With r2SCAN+U, we obtain for wolframite-type manganese(II) molybdate a spin-spiral energy gain over the lowest collinear state of 0.0 meV per magnetic atom, a proportion of the spin-twist energy penalty cancelled by competing interactions of 60 %, a deviation from collinearity of the nearest mutually rotated spins in the spin spiral of 0.00 deg and a twist rate of the spin spiral of 0 ° per nm.
Calculations on monoclinic Li₃FeCr₂O₆ (C2/m) with r2SCAN+U yield a spin-spiral energy gain over the lowest collinear state of 0.0 meV per magnetic atom, a proportion of the spin-twist energy penalty cancelled by competing interactions of 50 %, a deviation from collinearity of the nearest mutually rotated spins in the spin spiral of 0.00 deg and a twist rate of the spin spiral of 0 ° per nm.
Calculations on monoclinic GeV₃O₉ (Cc) with r2SCAN+U yield a spin-spiral energy gain over the lowest collinear state of 0.0 meV per magnetic atom, a proportion of the spin-twist energy penalty cancelled by competing interactions of 15 %, a deviation from collinearity of the nearest mutually rotated spins in the spin spiral of 0.00 deg and a twist rate of the spin spiral of 0 ° per nm.
Calculations on CuFeO3 (P212121) with r2SCAN+U+rVV10 yield a spin-spiral energy gain over the lowest collinear state of 0.0 meV per magnetic atom, a twist rate of the spin spiral of 0 ° per nm, a deviation from collinearity of the nearest mutually rotated spins in the spin spiral of 0.00 deg and a proportion of the spin-twist energy penalty cancelled by competing interactions of 0.00 %.
Calculations on monoclinic Ag₂Mn₂Fe(PO₄)₃ (C2) with r2SCAN+U yield a spin-spiral energy gain over the lowest collinear state of 0.4 meV per magnetic atom.
With r2SCAN meta-GGA, we obtain for Ti2Mn4Al3 (P-3m1) a spin-spiral energy gain over the lowest collinear state of 0.0 meV per magnetic atom, a proportion of the spin-twist energy penalty cancelled by competing interactions of 5 %, a deviation from collinearity of the nearest mutually rotated spins in the spin spiral of 0.00 deg and a twist rate of the spin spiral of 0 ° per nm.
Calculations on rhombohedral Mg₃Ni₃MnO₈ (R3̄m) with r2SCAN+U yield a spin-spiral energy gain over the lowest collinear state of 0.2 meV per magnetic atom.
Calculations on YMoO3 (Pnma) with r2SCAN+U yield a spin-spiral energy gain over the lowest collinear state of 0.0 meV per magnetic atom, a proportion of the spin-twist energy penalty cancelled by competing interactions of 10 %, a deviation from collinearity of the nearest mutually rotated spins in the spin spiral of 0.00 deg and a twist rate of the spin spiral of 0 ° per nm.